Computed values

Q: What does mBEEF give for tetragonal Co2Fe6MnNi (P4mm)?
A: The density of states within about 0.2 eV of the Fermi level is 0.599 states/eV per atom, the spin polarisation near the Fermi level is -15.32 % and the largest spin moment on one atom is 2.928 μB.

Task: estimate the PET-OMat-S (machine-learned potential) result for monoclinic Cu11Ir (C2/m).
Answer: volume 12.1 Å³ per atom

Q: What does LDA (VWN) give for monoclinic Al6Cu (C2/m) (at 15 gigapascals)?
A: The theoretical band gap is 0.00 eV.

Task: estimate the SevenNet-0 (machine-learned potential) result for orthorhombic Ag2Cl5In (Cmcm).
Answer: bulk modulus 18 GPa

Task: estimate the DFT-LDA result for monoclinic S4SeTi (P2/m) ((100)-plane biaxial strain: -3.6%).
Answer: median energy of the optical transitions 2.012 eV

Q: What does SevenNet-0 (machine-learned potential) give for rhombohedral PdPt2Sb2 (R-3m) (uniaxial strain ∥ [11-20]: +2%)?
A: The energy relative to the unstrained cell is 0.122 meV/atom and the uniaxial stress, positive in tension is 0.084 GPa.

Q: What does r2SCAN meta-GGA give for orthorhombic Ag3SiTe4 (Pmn21)?
A: The lattice constant a is 8.597 Å, the lattice constant b is 7.662 Å, the lattice constant c is 7.377 Å, the density is 5.892 g/cm³ and the mean distance to the nearest neighbour is 2.617 Å.

Q: What does TM give for RbRuS2 (C2/c) (remark: doubtful: the average over energy may be far from the value at the Fermi level itself, and can even change the other way)?
A: The density of states within about 0.2 eV of the Fermi level is 0.836 states/eV per atom.

Task: estimate the r2SCAN meta-GGA result for trigonal As2GaIn (P3m1) (cell parameters taken from InGaP2).
Answer: lowest optical phonon at the zone centre (negative if imaginary) 37.05 cm⁻¹

Task: estimate the EAM (force field) result for sigma-phase AlTa2 ((001)-plane biaxial strain: -2.4%).
Answer: volume 17.6 Å³ per atom

Task: estimate the DFT (PBEsol) result for orthorhombic Al2B3In2N7 (Imm2) (remark: doubtful: two programs disagree under PBEsol).
Answer: hole mass (harmonic mean over directions) 0.689 m_e

Q: What does HSE06 hybrid DFT give for KIrO2 (P-3m1)?
A: The elastic constant C33 is 247.4 GPa, the elastic constant C44 is 24.35 GPa, the Poisson's ratio (Hill average) is 0.307, the longitudinal speed of sound in a polycrystal is 4.928 km/s, the transverse speed of sound in a polycrystal is 2.598 km/s and the elastic Debye temperature is 365.4 K.

Q: What does TM give for RbBrF (I4/mmm)?
A: The theoretical band gap is 2.41 eV.

Task: estimate the SevenNet-0 (machine-learned potential) result for rhombohedral AuIrMg4Rh2 (R-3m) (remark: without LO-TO splitting).
Answer: highest zone-center phonon 285 cm⁻¹

Q: What does DFT (PBEsol) give for hexagonal Ga3GdPd2 (P6/mmm)?
A: The lowest optical phonon at the zone centre (negative if imaginary) is 33.35 cm⁻¹.

Q: What does PET-OMat-S (machine-learned potential) give for DyAuPd4 (F-43m)?
A: The longitudinal speed of sound in a polycrystal is 4.021 km/s, the transverse speed of sound in a polycrystal is 1.999 km/s and the elastic Debye temperature is 256.2 K.

Q: What does DFT (PBEsol) give for tetragonal NiOs2PdSn4Ta4 (I-4)?
A: The bulk modulus is 178 GPa.

Task: estimate the r2SCAN meta-GGA result for orthorhombic B4MgSi (Cmmm).
Answer: formation energy 0.18 eV per atom

Q: What does MACE-MPA-0 (machine-learned potential) give for orthorhombic C2Ge3La4SnY4 (Amm2) (remark: without LO-TO splitting)?
A: The highest zone-center phonon is 513 cm⁻¹.

Q: What does MS1 give for tetragonal Al5Ni3PtRu (P4mm)?
A: The theoretical band gap is 0.00 eV.

Task: estimate the HSE06 hybrid DFT result for Ba2LaTaO6 (R-3) (-1.5% biaxial strain in the (11-20) plane, other dimensions held).
Answer: mean distance to the nearest neighbour 2.157 Å

Q: What does rev-vdW-DF2 give for 3R-NbS2 (uniaxial strain ∥ [11-20]: +2%) (remark: doubtful: the average over energy may be far from the value at the Fermi level itself, and can even change the other way)?
A: The density of states within about 0.2 eV of the Fermi level is 0.944 states/eV per atom.

Task: estimate the HSE06 hybrid DFT result for orthorhombic FeHHf (Pmma) (remark: doubtful: it includes the strain energy of another functional's geometry).
Answer: formation energy -0.14 eV per atom

Q: What does MACE-MPA-0 (machine-learned potential) give for monoclinic Cd4O8SiSn (P2/m) (at 6 gigapascals)?
A: The volume is 11.8 Å³ per atom.